{"formula": "gaseous TaF5(NHMe2)", "case": "name: (dimethylamine)pentafluorotantalum", "xc": "binary-encounter-Bethe (BEB) theory on G0W0 levels//ωB97X-D3(BJ)", "remark": "not checked against measurements", "electron-impact ionisation rate coefficient for Maxwellian electrons at kT = 2 eV [m³/s]": 7.5e-17, "electron-impact ionisation rate coefficient for Maxwellian electrons at kT = 3 eV [m³/s]": 1.1e-15, "electron-impact ionisation rate coefficient for Maxwellian electrons at kT = 5 eV [m³/s]": 1.1e-14, "electron-impact ionisation rate coefficient for Maxwellian electrons at kT = 10 eV [m³/s]": 8.3e-14}